Computed values

r²SCAN+rVV10 gives monoclinic Br2 Cs1 In1 S1 in #8 a formation enthalpy of -1.35 eV/atom.
DFT (r2SCAN) predicts that Li2Cd2In in R-3m has a formation enthalpy of -0.26 eV/atom.
DFT (r2SCAN) gives half-Heusler LiMgSb in F-43m a formation enthalpy of -0.49 eV/atom.
hybrid DFT (HSE06) gives Hg2SiTe4 in I-4 a calculated minimum direct band gap of 1.30 eV, a density ρ of 6.78 g/cm³ and a formation energy with respect to competing phases of 2 meV/atom.